DFT results

crystal  symmetry  system  functional  remark  result
Ge₄Si₇C  P3m1  biaxial ε_∥ = -0.75%, (0001) plane  HSE06  -  calculated E_gap 0.00 eV
Co₃PdSiGe₃  Cm  biaxial ε_∥ = -0.8%, (100) plane  r²SCAN  -  longest center-to-vertex distance in the Co coordination polyhedron 2.798 Å; out-of-plane strain normal to (100) 0.952 %
Cd₂Sn₂S₃Se  Pmm2  -  PBEsol  -  V/N 29.6 Å3/atom
GaTi₂  Cmcm  under +3% shear between [001] and [100]  r²SCAN  -  strain energy E_s 4.456 meV/atom; τ 2.883 GPa
ordered Ta₀.₅Nb₀.₅S₂  Pc  -  vdW-DF-cx  doubtful: it includes the strain energy of another functional's geometry  energy difference ΔE with respect to the Pm ordered configuration 1.474 meV/atom
CoPd5  R32  -  OFR2  -  total magnetic moment per atom 0.62 μ_B/atom
Ir₂CoFe₁₃  P4/mmm  -  PBEsol  -  transverse sound velocity v_t of the polycrystalline aggregate 3.040 km/s; Debye temperature Θ_D from the average sound velocity 446.7 K
Ge₂Sn₃ZnO₆  P4mm  -  r2SCAN-L  doubtful: it includes the strain energy of another functional's geometry  enthalpy of formation -1.21 eV per atom